Computed values

compound & system & functional & remark & result \\
\hline
amorphous SiO2 with 4.1 OH per nm² & bis(ethylcyclopentadienyl)ruthenium adsorbed on a full inhibitor layer of trimethoxy(propyl)silane (bound by Si(nPr)(OMe)3 + H* → SiC5H13O2* + CH4O; 2.8 per nm²), less one molecule per cell,, 1.45 nm² cell & r²SCAN+rVV10 & one patch of a glass that a learned potential made; the slab has a lower form & shortest distance from the molecule's H to an inhibitor's O 2.30 Å; height of the precursor's Ru above the undisturbed layer's top heavy atom 0.5 Å; net Bader charge of the adsorbed molecule 0.02 e \\
amorphous HfO2 with 6.7 OH/nm² & bis(cyclopentadienyl)dimethylhafnium adsorbed on a full inhibitor layer of acetic acid (bound by AcOH + OH* → C2H3O2* + H2O; 6.7 per nm²), 1.19 nm² of surface per supercell & r²SCAN+rVV10 & one patch of a glass that a learned potential made & shortest distance from the molecule's H to an inhibitor's O 2.35 Å; height of the precursor's Hf above the undisturbed layer's top heavy atom 2.0 Å; net Bader charge of the adsorbed molecule 0.01 e \\
amorphous Si3N4 with 4.3 NH2 and 4.3 NH per nm² & tricarbonyl(trimethylenemethane)ruthenium adsorbed on a full inhibitor layer of butanoic acid (bound by nPrCOOH + NH2* → C4H7O2* + NH3; 4.3 per nm²), less one molecule per cell,, 1.16 nm² cell & r²SCAN+rVV10 & one patch of a glass that a learned potential made; the slab has a lower form & shortest distance from the molecule's H to an inhibitor's O 2.49 Å; height of the precursor's Ru above the undisturbed layer's top heavy atom 1.0 Å; net Bader charge of the adsorbed molecule 0.00 e \\
bare (110) face of tungsten & bis(ethylcyclopentadienyl)ruthenium adsorbed on a full inhibitor layer of acetic acid (bound by AcOH → C2H3O2* + ½ H2; 7.4 per nm²), 1.48 nm² of surface per supercell & r²SCAN+rVV10 & - & shortest distance from the molecule's H to an inhibitor's O 2.57 Å; height of the precursor's Ru above the undisturbed layer's top heavy atom 4.8 Å; net Bader charge of the adsorbed molecule 0.00 e \\